Compound  Symmetry  Case  Method  Remark  Result
SnGe₂Si₅  P4̄2m  +1% uniaxial strain along [001]  r²SCAN  -  energy relative to the unstrained cell 0.761 meV/atom; uniaxial stress, positive in tension 1.139 GPa
gamma-tellurium dioxide  -  +3% shear strain between [010] and [001]  PET-OMat-S (machine-learned potential)  -  energy relative to the unstrained cell 1.768 meV/atom; shear stress 1.108 GPa
RbLiGa₂S₄  I4̄  +1% biaxial strain in the (100) plane  PET-OMAD-S (machine-learned potential)  -  energy relative to the unstrained cell 0.759 meV/atom; mean in-plane stress, positive in tension 0.501 GPa
Ni₂AgCuIn₂  P3m1  -3% biaxial strain in the (11-20) plane  r2SCAN+rVV10  doubtful  energy relative to the unstrained cell 18.60 meV/atom
Cd₂Hg₃S₃Se₂  Imm2  +2.4% biaxial strain in the (001) plane  PET-OMat-S (machine-learned potential)  -  energy relative to the unstrained cell 3.956 meV/atom; mean in-plane stress, positive in tension 0.926 GPa
TaMnIrAl  F-43m  +1.5% uniaxial strain along [111]  LDA  -  energy relative to the unstrained cell 3.101 meV/atom; uniaxial stress, positive in tension 4.821 GPa
magnesium peroxide  Pa3̄  -1.5% biaxial strain in the (001) plane  PBEsol+D3(BJ)  -  energy relative to the unstrained cell 4.060 meV/atom; mean in-plane stress, positive in tension -4.799 GPa
gamma-indium monoselenide  R3m  -0.8% uniaxial strain along [11-20]  rev-vdW-DF2  -  energy relative to the unstrained cell 0.357 meV/atom; uniaxial stress, positive in tension -0.426 GPa
HSbS₂  C2/m  +1.6% biaxial strain in the (010) plane  PBEsol+D3(BJ)  -  energy relative to the unstrained cell 1.866 meV/atom; mean in-plane stress, positive in tension 0.939 GPa
HfZr₂S₂Se₄  P3m1  +0.75% biaxial strain in the (0001) plane  r2SCAN+D3(BJ)  -  energy relative to the unstrained cell 1.288 meV/atom; mean in-plane stress, positive in tension 1.106 GPa
Ag₂CdGeS₄  I4̄2m  +2% uniaxial strain along [100], other dimensions held  PET-OMat-S (machine-learned potential)  -  energy relative to the unstrained cell 1.963 meV/atom; uniaxial stress, positive in tension 1.318 GPa
Ge₃Si  P3m1  +2% biaxial strain in the (0001) plane  GFN1-xTB (tight binding)  -  energy relative to the unstrained cell 8.697 meV/atom; mean in-plane stress, positive in tension 2.815 GPa